First-principles data

crystal & space group & case & method & remark & result \\
\hline
TiMo2 & Fmmm, no. 69 & (010) slab, 11.4 Å film & PBEsol & - & density of states within about 0.2 eV of the Fermi level 1.087 states/eV per atom \\
ordered Pb2Si0.5Ge0.5 & P4/mmm, no. 123 & (101) slab, 16.6 Å film & PBE & - & density of states within about 0.2 eV of the Fermi level 0.488 states/eV per atom \\
HfZrCN & P4/mmm & (110) surface, 4.6 Å film & PBE & doubtful: the k-mesh, or the interpolation on it, may be too coarse & density of states within about 0.2 eV of the Fermi level 0.305 states/eV per atom \\
KZn2Ga2 & P4/nmm, no. 129 & - & LDA & - & density of states within about 0.2 eV of the Fermi level 0.431 states/eV per atom \\
Ba2AlSb & Amm2, no. 38 & - & PBE+D3(BJ) & - & density of states within about 0.2 eV of the Fermi level 0.541 states/eV per atom; mean Fermi velocity 2.927 10⁵ m/s \\
Cu & Fm-3m & (001) surface, 7.1 Å film & LDA & - & density of states within about 0.2 eV of the Fermi level 0.314 states/eV per atom \\
CoNiSi4 & R-3m, no. 166 & (11-20) slab, 7.5 Å film & PBE & - & density of states within about 0.2 eV of the Fermi level 0.435 states/eV per atom \\
MoAl12 & Im-3 & (001) surface, 3.8 Å film & LDA & - & density of states within about 0.2 eV of the Fermi level 0.698 states/eV per atom \\